Simulation summary

[r2SCAN] Pd2Cu3Zn4In [R3m]: formation energy = -0.3 eV/atom
[r2SCAN] RbTlCl2 [Amm2]: formation energy = -1.7 eV/atom
[r2SCAN+rVV10] Na2Ti3S6 [R-3]: formation energy = -1.6 eV/atom
[r2SCAN] tetragonal LiO8W4 [P-4]: formation energy = -1.9 eV/atom
[r2SCAN] cubic AlCu2Li [Fm-3m]: formation energy = -0.2 eV/atom
[r2SCAN+rVV10] tetragonal BaSb2Zn [I4/mmm]: formation energy = -0.7 eV/atom
[r2SCAN] tetragonal ordered W0.8Mo0.2 [I4/m]: formation energy = 0.0 eV/atom
[r2SCAN+rVV10] trigonal B2MgO6Sn2 [P-3]: formation energy = -2.3 eV/atom
[r2SCAN] LiUSiO5 [Aem2]: formation energy = -3.1 eV/atom
[r2SCAN] trigonal Ba2FN [P-3m1]: formation energy = -2.0 eV/atom
[r2SCAN] orthorhombic LaMo2Si2Tc2 [Cmmm]: formation energy = -0.4 eV/atom
[vdW-DF2] monoclinic TlOH·H2O [Pc]: formation energy = -0.9 eV/atom
[r2SCAN+rVV10] GeClF [P21/c]: formation energy = -1.6 eV/atom
[r2SCAN] tetragonal BaNi2Te2 [I4/mmm]: formation energy = -0.7 eV/atom
[r2SCAN] orthorhombic B8Co2LiLu [Amm2]: formation energy = -0.4 eV/atom
[rev-vdW-DF2] Cu2MoTe4 [I-42m]: formation energy = -0.1 eV/atom
[r2SCAN+rVV10] orthorhombic Cl4CsIn [Pnma]: formation energy = -1.8 eV/atom
[PBEsol] trigonal GaInPdTe3 [P3m1]: formation energy = -0.3 eV/atom
[r2SCAN] cubic IrSbTi6 [Pm-3]: formation energy = -0.5 eV/atom
[r2SCAN+rVV10] orthorhombic Li2PtSe2 [Cmc21]: formation energy = -0.9 eV/atom
[r2SCAN] hexagonal AsPdSr [P63/mmc]: formation energy = -1.1 eV/atom
[HSE06] CuBe2BS4 [Pmn21]: formation energy = -0.8 eV/atom
[r2SCAN+rVV10] orthorhombic Rb2Te3 [Pnma]: formation energy = -0.9 eV/atom
[r2SCAN] YZrB4 [P6/mmm]: formation energy = -0.9 eV/atom